antipolar Pbca phase of HfO2 with 50% Zr substitution on the cation sublattice, fully relaxed Hf16Zr16O64 supercell, one special quasi-random structure
functional: r²SCAN+rVV10
V/N_cation: 33.26 Å3

amorphous InGaZnO4 with a low mass density of 5.53 g cm⁻³, O atom (bonded to 1 In and 3 Zn; 3.32 Å from the defect) at interstitial H (charge +1; as a hydroxyl; nearest metals In at 2.6 Å, In at 2.6 Å, Zn at 2.8 Å, Ga at 3.0 Å and Ga at 3.0 Å)
functional: DFT-r2SCAN
remark: such values missed their lab check; a learned potential made the glass
oxygen-17 quadrupolar coupling C_Q: 3.09 MHz
EFG asymmetry parameter η: 0.83